Within r2SCAN+rVV10, La6Ge2AsS3 [C2/m] is found to have a formation energy per atom of -1.89 eV per atom.

Chevrel-phase MgMo3Se4 [P-1] was studied in hybrid DFT (HSE06), where its calculated Eg (direct) equals 2.05 eV and its calculated E_gap with SO coupling equals 1.91 eV.

Within r2SCAN+rVV10 shifted to the HSE06 gap, MgSiS3 [P21/m] is found to have a RI at 589 nm (28° from the c axis) of 2.19, a nb(589 nm) of 2.25 and a 589 nm refractive index along an indicatrix axis inclined at 21° to a of 2.32.

Within hybrid DFT (HSE06), cesium sodium plutonium sulfide (Cs2Na2PuS4) [C2/m] is found to have a calculated band-gap energy of 1.89 eV.